DFT results

compound & space group & case & functional & result \\
\hline
Co$_{2}$NiCu$_{3}$Sn$_{6}$ & R$\bar{3}$, #148 & at 8 GPa & HSE06 & DOS within ~0.4 eV of E$_{F}$ 0.370 states/eV per atom \\
Sc$_{4}$As$_{3}$S & Cmmm, #65 & - & r²SCAN & DOS within ~0.4 eV of E$_{F}$ 0.255 states/eV per atom \\
SrP & C2/m, #12 & - & SOGGA & DOS within ~0.4 eV of E$_{F}$ 0.644 states/eV per atom \\
Sc$_{6}$CoIr$_{3}$Sn$_{2}$ & I4mm, #107 & - & PBEsol & DOS within ~0.4 eV of E$_{F}$ 0.499 states/eV per atom; electron spin polarization in an energy window around E$_{F}$ 4.87 %; shear modulus (VRH average) 49.79 GPa; Hill Young's modulus E$_{H}$ 129.5 GPa; highest Γ-point phonon frequency of the simulation cell 311.1 cm⁻¹; highest spin moment of any atom 0.469 Bohr magnetons \\